First-principles data

[DFT (r2SCAN)] LaSiP [Cmcm]: ε2 at 0.5 eV excluding the intraband (Drude) term = 11, ε2 at 0.75 eV excluding the intraband (Drude) term = 2.9, ε2 at 1 eV excluding the intraband (Drude) term = 3.1, ε2 at 1.25 eV excluding the intraband (Drude) term = 5.4, ε2 at 1.5 eV excluding the intraband (Drude) term = 5.4, ε2 at 2 eV excluding the intraband (Drude) term = 7.6
[r²SCAN+rVV10] KAgScTe3 [P21/m]: average QTAIM atomic volume of K = 22.1 Å^3, average QTAIM atomic volume of Ag = 21.1 Å^3, average QTAIM atomic volume of Sc = 11.7 Å^3, average QTAIM atomic volume of Te = 43.4 Å^3
[DFT (r2SCAN)] filled skutterudite Fe₄CaAs₁₂: atomic volume = 17 Å³/atom
[r²SCAN+rVV10] CuRb₂Br₅ [I4mm]: calculated bandgap energy = 0.5 eV
[DFT (r2SCAN)] BaSrNi2As4 [Amm2] (remark: metallic, and in good metals electrons carry most of the heat): B/G = 2.72, longitudinal sound velocity vL = 4.19 km s⁻¹, shear sound velocity = 2.08 km s⁻¹, average sound velocity = 2.34 km s⁻¹, θ_Debye = 253 K, amorphous limit of the lattice thermal conductivity = 0.61 W/(m·K)
[DFT (r2SCAN)] Sn₄ZnRh [I4/mcm]: product of resistivity and electron mean free path along the least favourable axis = 22.5 ×10⁻¹⁶ Ω m²
[r²SCAN+rVV10] Zn₂SiTe₄ [I4̄2m]: energy separation between the two highest valence bands = 0.00 eV
[DFT (r2SCAN)] SrCo3Ga2 [P6/mmm]: magnetization M = 0.6 μ_B/atom
[DFT (r2SCAN)] ordered NiGa₀.₈Al₀.₂ [P4/mmm]: ε2 at 0.5 eV excluding the intraband (Drude) term = 4.8, ε2 at 0.75 eV excluding the intraband (Drude) term = 1.7, ε2 at 1 eV excluding the intraband (Drude) term = 1.6, ε2 at 1.25 eV excluding the intraband (Drude) term = 3.5, ε2 at 1.5 eV excluding the intraband (Drude) term = 4.3, ε2 at 2 eV excluding the intraband (Drude) term = 8.6
[DFT (r2SCAN)] Ga₄Mg₃Ca₂ [Cmce]: small-sphere absorption in water over the 400–700 nm range = 15 μm²/μm³, small-sphere absorption in water over the 700–1350 nm range = 3.5 μm²/μm³
[r²SCAN+rVV10] Ga₂La₂Te [R3̄m]: small-sphere absorption in water over the 400–700 nm range = 16 μm²/μm³, small-sphere absorption in water over the 700–1350 nm range = 4.7 μm²/μm³
[DFT (r2SCAN)] Y2GaS [R-3m]: atomic volume = 23 Å³/atom
[DFT (r2SCAN)] Ra2CaRuO6 [Fm-3m]: unscreened Drude plasma energy = 0.76 eV, energy of the lowest plasmon mode = 0.71 eV, width of the transparency window above the plasmon = 0.33 eV, percentage of solar radiation absorbed by an opaque slab = 76 %, visible transmittance T_vis at a film thickness of 10 nm = 61 %, absorptive part ε2 of the interband dielectric function averaged from 800 to 2500 nm = 2.3
[r²SCAN+rVV10] 1T-Nb2CS2 [P-3m1]: average QTAIM atomic volume of Nb = 11.4 Å^3, average QTAIM atomic volume of C = 12.0 Å^3, average QTAIM atomic volume of S = 22.8 Å^3
[DFT (r2SCAN)] TlEu(CO3)2 [C2/c]: effective hole mass 2° away from the [101] direction = 1.6 m_0, mh* (∥ b) = 1.7 m_0, effective hole mass 12° away from the [101̄] direction = 19 m_0
[DFT (r2SCAN)] MoNb₈Ti₂ [C2/m]: small-sphere absorption in water over the 400–700 nm range = 13 μm²/μm³, small-sphere absorption in water over the 700–1350 nm range = 3.9 μm²/μm³